First-principles data

* Y2Sc2BBr5 in C2/m: SCAN+rVV10 density of states within about 0.4 eV of the Fermi level 0.386 states/eV per atom
* ordered Ta0.2Nb0.8C in R-3m, neutral Nb vacancy (VNb) (site 2 of 2), 40-atom cell: DFT-HSE06 density of states within about 0.4 eV of the Fermi level 0.263 states/eV per atom
* PdAuO2 in P63/mmc, Ga incorporated on the Au sublattice (GaAu), 1 in 8: TM density of states within about 0.4 eV of the Fermi level 0.551 states/eV per atom
* K2BaTa3O9 in P-3m1, neutral K vacancy (VK), 30-atom cell: DFT-PBEsol density of states within about 0.4 eV of the Fermi level 0.122 states/eV per atom
* Zr5CuSb3 in P63/mcm, neutral Sb antisite on the Cu site (SbCu), 36-atom cell: DFT-r2SCAN density of states within about 0.4 eV of the Fermi level 0.500 states/eV per atom
* Ti3Nb3GeSi2 in P-62m: DFT-PBEsol density of states within about 0.4 eV of the Fermi level 0.776 states/eV per atom, shear modulus (Hill average) 88.81 GPa, Young's modulus (Hill average) 228.4 GPa, elastic constant C11 292.5 GPa, elastic constant C12 113.0 GPa, elastic constant C13 134.8 GPa
* Fe3Al2Ge in P63/mmc, Ni substituting for Fe, 1 in 18: DFT-r2SCAN density of states within about 0.4 eV of the Fermi level 0.492 states/eV per atom, spin polarisation near the Fermi level -19.02 %, net spin moment of the cell 32.21 μB, largest spin moment on one atom 2.215 μB
* W3Si5C8 in Cm, neutral W vacancy (VW) (site 2 of 3), 32-atom cell: DFT-PBEsol (remark: doubtful: the average over energy may be far from the value at the Fermi level itself, and can even change the other way) density of states within about 0.4 eV of the Fermi level 0.201 states/eV per atom
* TaW3S7Se in Pm, neutral Cu interstitial, 24-atom cell: HSE06+D3(BJ) density of states within about 0.4 eV of the Fermi level 0.101 states/eV per atom
* ZrTa2N4 in Cmcm, neutral Ta-on-Zr antisite, 42-atom cell: DFT-HSE06 density of states within about 0.4 eV of the Fermi level 0.217 states/eV per atom
* Hf4Ti4C5 in R3m, Cl incorporated on the C sublattice (ClC) (site 3 of 3), 1 in 10: DFT-HSE06 density of states within about 0.4 eV of the Fermi level 0.313 states/eV per atom
* Fe2Co5Ge in Pbam: DFT (LDA) density of states within about 0.4 eV of the Fermi level 1.030 states/eV per atom, spin polarisation near the Fermi level -34.38 %, largest spin moment on one atom 2.599 μB
* Zr2NbPt9 in P4/mmm, neutral Nb-on-Zr antisite, 24-atom cell: TASK density of states within about 0.4 eV of the Fermi level 0.722 states/eV per atom
* HfRuNiZn in Pmmm, Co incorporated on the Ni sublattice (CoNi), 1 in 8: DFT (LDA) density of states within about 0.4 eV of the Fermi level 0.305 states/eV per atom
* TaNbCo in Fmmm, Ir incorporated on the Co sublattice (IrCo), 1 in 12: DFT-HSE06 density of states within about 0.4 eV of the Fermi level 0.615 states/eV per atom
* CaNb2Ru3 in P4/mmm, Mn incorporated on the Ru sublattice (MnRu) (14-fold site), 1 in 12: DFT-HSE06 density of states within about 0.4 eV of the Fermi level 0.228 states/eV per atom
* Y2MnCuC in P4/mmm: r²SCAN+rVV10 (remark: not the ground state) density of states within about 0.4 eV of the Fermi level 0.545 states/eV per atom, spin polarisation near the Fermi level -10.58 %, largest spin moment on one atom 3.040 μB
* L21 TiCu2Al, Ga incorporated on the Ti sublattice (GaTi), 25% Ga: DFT-r2SCAN density of states within about 0.4 eV of the Fermi level 0.406 states/eV per atom
* Mo3Pd13 in Amm2, neutral Mo vacancy (VMo) (next to 1 Mo and 11 Pd), 32-atom cell: DFT-r2SCAN density of states within about 0.4 eV of the Fermi level 0.928 states/eV per atom
* MoN in P31c, Pt incorporated on the Mo sublattice (PtMo) (site 1 of 2), 1 in 24: DFT-HSE06 (remark: doubtful: the cells may differ in a second way, such as a distortion that only some of them made, so their differences needn't come from the stated change) density of states within about 0.4 eV of the Fermi level 0.248 states/eV per atom
* Pd12AuIn3 in P4/mmm: DFT (LDA) density of states within about 0.4 eV of the Fermi level 0.833 states/eV per atom
* Nb3In in P4/mmm, Hg incorporated on the In sublattice (HgIn), 1 in 8: optB88-vdW density of states within about 0.4 eV of the Fermi level 0.690 states/eV per atom
* Zr8Sn2C4SbAs in Imm2: DFT-PBEsol density of states within about 0.4 eV of the Fermi level 0.411 states/eV per atom, energy of mixing from Zr4SnC2Sb and Zr4SnC2As in the P-6m2 structure 17.23 meV/atom
* Zr2MoN3 in C2/m, neutral N vacancy (VN) (site 2 of 4), 36-atom cell: DFT-PBEsol density of states within about 0.4 eV of the Fermi level 0.343 states/eV per atom
* W6IrCo in Pm-3, neutral Co antisite on the Ir site (CoIr), 32-atom cell: MS-B86bl density of states within about 0.4 eV of the Fermi level 0.924 states/eV per atom, spin polarisation near the Fermi level -10.82 %, net spin moment of the cell 9.096 μB, largest spin moment on one atom 1.431 μB
* WTiMo2S8 in Pmm2: MS0 density of states within about 0.4 eV of the Fermi level 0.263 states/eV per atom
* AgZnBi in C2/m, neutral Zn antisite on the Bi site (ZnBi), 24-atom cell: DFT-PBEsol density of states within about 0.4 eV of the Fermi level 0.293 states/eV per atom
* Sr3PdGa3 in P-1, neutral Sr vacancy (VSr) (next to 5 Ga and 3 Pd), 28-atom cell: r²SCAN+SOC density of states within about 0.4 eV of the Fermi level 0.674 states/eV per atom
* ScHfGa6 in P4/mmm, neutral Ga vacancy (VGa) (next to 8 Ga and 4 Sc), 32-atom cell: DFT-r2SCAN density of states within about 0.4 eV of the Fermi level 0.316 states/eV per atom
* PdCu4Au2 in P-4m2: DFT-r2SCAN density of states within about 0.4 eV of the Fermi level 0.268 states/eV per atom
* SrCa2Zn2 in C2/m: DFT-r2SCAN density of states within about 0.4 eV of the Fermi level 0.804 states/eV per atom
* MnTiVSe4 in P1: DFT-PBEsol (remark: doubtful: it relaxed to a cell whose proportions differ from the given one's by over 8%) density of states within about 0.4 eV of the Fermi level 0.551 states/eV per atom, largest spin moment on one atom 3.713 μB